First-principles data

r2SCAN predicts that spinel cobalt ferrite has a highest spin moment of any atom of 4.090 Bohr magnetons. PBE predicts that MoWO6 (Amm2) (+1.6% biaxial strain in the (001) plane) has an electron band mass of 0.45 m_e. LDA gives ReMo₂TaS₈ (Pmm2, No. 25) (remark: doubtful: it includes the strain energy of another functional's geometry) an E_form of -1.09 eV/atom. r2SCAN gives ordered Ga₀.₅Al₀.₅As₀.₅P₀.₅ (I2₁2₁2₁, No. 24) a bulk elastic modulus of 82 GPa.